Computed values

tetragonal Zr4CuAs in P4/mcc, (101) surface, thickness t = 4.1 Å by HSE12 (remark: doubtful: it includes the strain energy of another functional's geometry) => specific surface energy 1.67 J/m^2
Ag2Zn4AlGaSe8 in Amm2 by optPBE-vdW => electron band mass 0.08 mₑ
LiNb3O8 in Cm, Mg substituting for Li, 1 in 4 by r2SCAN+rVV10 (remark: doubtful: it includes the strain energy of another functional's geometry) => substitutional energy -1.14 eV
trigonal InAl2PSb2 in P3m1, (11-20) surface, thickness t = 10.7 Å by HISS => theoretical E_gap 1.30 eV
tetragonal RuAl2 in I4/mmm, (101) surface, thickness t = 14.6 Å by DFT (PBEsol) => workfunction 4.33 eV
CrIr4 in I4/m, (001) surface, 3.8 Å film by DFT (r2SCAN) (remark: doubtful) => mean nearest-neighbour distance 2.578 angstrom, vertical distance between the film's topmost and bottommost nuclei 2.073 angstrom, shortest interatomic distance 2.569 angstrom
Ba5Bi2O2 in C2/m, (010) surface, 5.5 Å film by hybrid DFT (HSE06) => specific surface energy 0.37 J/m^2
YbOs2 in P63/mmc, neutral Os vacancy (6-fold site), 36-atom cell by HSE12 => DOS within ~0.4 eV of EF 0.790 states/eV per atom